At the PBEsol level, the (110) surface of BN in F-43m (5.1 Å film) shows a CBM depth below vacuum of 4.0 eV. As measured, BN (cubic, F-43m) has an electron affinity of -0.3 eV.

According to PBEsol, a (10-10) slab of wurtzite aluminum nitride in P63mc (8.1 Å thick) has a CBM depth below vacuum of 3.1 eV. As measured, AlN (P63mc) has an electron affinity of 1.9 eV.

According to HSE06, a (11-20) slab of indium gallium aluminum arsenide (InGaAlAs3) in P3m1 (4.2 Å thick) has a CBM depth below vacuum of 3.3 eV.

At the PBE level, the (10-10) surface of Mg3Cd3S3Te2Se in P31m (19.5 Å film) shows a CBM depth below vacuum of 4.4 eV.

At the PBE level, the (010) surface of Bi2Sb2Te5Se in Cm (4.3 Å film) shows a CBM depth below vacuum of 3.5 eV.

At the RPBE level, a (100) slab of silica (SiO2) in Pna21 (10.2 Å thick) shows a CBM depth below vacuum of 4.3 eV. In experiments on SiO2 (amorphous), the electron affinity is 0.9 eV (298 K).

At the LDA level, a sheet of tin dioxide (SnO2) in P63mc (3 monolayers) (remark: doubtful) shows a CBM depth below vacuum of 7.0 eV. Experiment gives SnO2 (P42/mnm) an electron affinity of 4.45 eV.

According to optB86b-vdW, a sheet of WSSe in R3m (3 layers) (remark: doubtful) has a CBM depth below vacuum of 5.3 eV.

According to HSE06@PBE, a (110) slab of Ba3ZnP2S in P4/mmm (6.6 Å thick) has a CBM depth below vacuum of 2.3 eV.

According to r2SCAN, a sheet of GeBiSbSe4 (remark: doubtful) has a CBM depth below vacuum of 4.7 eV.

According to HSE06@PBE, the (11-20) surface of MgZnSe2 in P3m1 (8.2 Å film) has a CBM depth below vacuum of 3.3 eV.

According to PBE, a (10-10) slab of B8 magnesium telluride (14.7 Å thick) has a CBM depth below vacuum of 4.4 eV.

According to r²SCAN+D4, the (111) surface of CaF2 in Fm-3m (18.8 Å film) has a CBM depth below vacuum of 0.9 eV.

At the r2SCAN level, a (11-20) slab of ordered Sn0.25Si0.25Ge0.5 in P3m1 (4.1 Å film with H-terminated surfaces) shows a CBM depth below vacuum of 2.7 eV.

According to HSE06@PBE, a (100) slab of t-hafnium oxide (7.1 Å thick) has a CBM depth below vacuum of 1.5 eV. Experiment gives HfO2 (phase not stated) an electron affinity of 2.5 eV.

According to HSE06, a sheet of WMo3S8 in Cm (1 layer) has a CBM depth below vacuum of 3.9 eV.

At the TPSS level, a sheet of BiSbSe2Te in R-3m (1 layer) shows a CBM depth below vacuum of 4.7 eV.

According to RPBE+D3, the (11-20) surface of wurtzite AlAs in P63mc (10.0 Å film) has a CBM depth below vacuum of 3.8 eV. In the lab, AlAs (F-43m) shows an electron affinity of 3.5 eV (300 K).

At the PBEsol level, the (11-20) surface of In3Al2P3As2 in R3m (4.1 Å film) shows a CBM depth below vacuum of 3.7 eV.

At the PBE level, the (110) surface of zinc-blende SiGe in F-43m (5.9 Å film, hydrogen-capped) shows a CBM depth below vacuum of 3.1 eV.

At the r²SCAN+rVV10 level, a sheet of GeSb2STe3 in R3m (1-layer) (remark: doubtful) shows a CBM depth below vacuum of 4.9 eV.

At the revTPSS level, the (100) surface of PbGeSSe in Pmn21 (8.1 Å film) shows a CBM depth below vacuum of 3.7 eV.

At the HSE06+D3(BJ) level, a sheet of SnSSe in P21/m (2 layers) shows a CBM depth below vacuum of 5.1 eV.

At the RPBE+D3(BJ) level, a (110) film of InAs (about 9 Å thick, with N for the outermost As) shows a CBM depth below vacuum of 4.5 eV.

According to revTPSS, the (10-10) surface of hexagonal diamond Si in P63/mmc (16.6 Å film, hydrogen-capped) has a CBM depth below vacuum of 4.0 eV.

According to PBEsol, a (100) slab of Ga2Al2P3Cl3 in C2 (10.2 Å thick) has a CBM depth below vacuum of 4.2 eV.

According to MS2, a (010) slab of ordered Sb2Se0.5Te2.5 in C2/m (4.2 Å thick) has a CBM depth below vacuum of 3.7 eV.

According to LDA, a sheet of Ga6Te5Se (remark: doubtful) has a CBM depth below vacuum of 4.0 eV.

According to PBE, a (001) slab of orthorhombic tantalum(V) nitride (15.5 Å thick) has a CBM depth below vacuum of 3.6 eV.

At the PBE+rVV10L level, a sheet of W2MoS3Se3 (remark: doubtful) shows a CBM depth below vacuum of 3.6 eV.

According to r2SCAN, a (010) slab of hafnium zirconium titanium oxide (HfZr2TiO8) in Cmmm (6.8 Å thick) has a CBM depth below vacuum of 3.8 eV.

According to HSE06@PBE, a sheet of HfSSe in P2/m (2 layers) has a CBM depth below vacuum of 4.9 eV.